## Nb<sub>2</sub>AuSn (I4/mmm)
r2SCAN meta-GGA results
bulk modulus: 172 GPa

## BiO2 (I41/amd)
r2SCAN meta-GGA results
bulk modulus: 115 GPa

## Sr<sub>4</sub>Pd<sub>3</sub>Ge (Pmm2)
r2SCAN meta-GGA results
bulk modulus: 38 GPa

## BaAg<sub>2</sub>Al<sub>6</sub> (P4/mmm)
r2SCAN meta-GGA results
bulk modulus: 64 GPa

## Li<sub>13</sub>Si<sub>4</sub> (Pbam)
r2SCAN meta-GGA results
bulk modulus: 33 GPa

## Ba2CrS3 (Pnma)
r2SCAN+rVV10 results
bulk modulus: 46 GPa

## Na4GeSe4·14H2O (C2)
r2SCAN+rVV10 results
bulk modulus: 23 GPa

## TmCrO<sub>4</sub> (I4<sub>1</sub>22)
r2SCAN+U results
bulk modulus: 150 GPa

## BaMnSnSe<sub>4</sub> (Fdd2)
r2SCAN+rVV10 results
bulk modulus: 32 GPa

## NiAu<sub>2</sub>AlO<sub>6</sub> (C2/c)
r2SCAN+U results
bulk modulus: 164 GPa

## Cu<sub>2</sub>PtSi (Immm)
r2SCAN meta-GGA results
bulk modulus: 193 GPa

## HfIrAl (Cmcm)
r2SCAN meta-GGA results
bulk modulus: 188 GPa

## Sc<sub>3</sub>PdGe<sub>3</sub> (C2/m)
r2SCAN meta-GGA results
bulk modulus: 107 GPa

## ordered Mg<sub>0.5</sub>Cd<sub>0.5</sub>Se (P3m1)
r2SCAN+rVV10 results
bulk modulus: 52 GPa

## MgNi<sub>3</sub>In<sub>2</sub> (P6/mmm)
r2SCAN meta-GGA results
bulk modulus: 108 GPa

## Ag<sub>2</sub>MgSiSe<sub>4</sub> (I-42m)
r2SCAN+rVV10 results
bulk modulus: 57 GPa

## Ti<sub>3</sub>V<sub>2</sub>Mn<sub>3</sub> (Immm)
r2SCAN meta-GGA results
bulk modulus: 101 GPa

## Y<sub>3</sub>Rh<sub>2</sub>Ir (P-3m1)
r2SCAN meta-GGA results
bulk modulus: 124 GPa

## TiRh<sub>4</sub>Zn<sub>2</sub>Ge (P4/mmm)
r2SCAN meta-GGA results
bulk modulus: 214 GPa

## SrAuScS<sub>3</sub> (P2<sub>1</sub>/m)
r2SCAN meta-GGA results
bulk modulus: 55 GPa

## La<sub>2</sub>PdAg (P2<sub>1</sub>/m)
r2SCAN meta-GGA results
bulk modulus: 59 GPa

## La<sub>4</sub>RuRh<sub>2</sub> (C2/m)
r2SCAN meta-GGA results
bulk modulus: 61 GPa

## Zr5Ge3N (P63/mcm)
r2SCAN meta-GGA results
bulk modulus: 151 GPa

## Cr(BF4)F (C2/c)
r2SCAN+U results
bulk modulus: 13 GPa